Q: What does PBEsol give for Sr2MgN6C6O6 in R-3?
A: The ω_max(Γ) of the simulation cell is 1555 cm⁻¹.

Task: estimate the HSE06 result for GaVO4 in Cmcm.
Answer: calculated band-gap energy 4.76 eV

Q: What does PBEsol give for Hg2Mg2Se3Te in P-4m2 (biaxially strained by +1.6% in the (100) plane, cell otherwise fixed)?
A: The E(ε) − E(0) is 4.504 meV/atom and the average in-plane stress (tensile positive) is 1.542 GPa.

Task: estimate the r2SCAN result for GeS2 in Fdd2 (+0.8% [010] uniaxial strain).
Answer: min. optical phonon freq. at Γ (imag. as negative) 35.89 cm⁻¹